Calculated properties

crystal & space group & case & theory & remark & result \\
\hline
double perovskite Sr2DyNbO6 & - & F substitutional on O, site 4e at 0.18 0.02 0.27 & r²SCAN with HSE06 band edges & further charges may be stable; 4f levels left out & (+/0) donor level below the conduction band 0.50 eV \\
rosiaite-type CaSb2O6 & - & W substitutional on Sb & DD-RSH-CAM & - & (+/0) donor level below the conduction band 1.96 eV \\
magnesite (MgCO3) & R-3c & Sc on Mg's site & r²SCAN with HSE06 band edges & - & (2-/3-) triple acceptor level below the conduction band 0.06 eV \\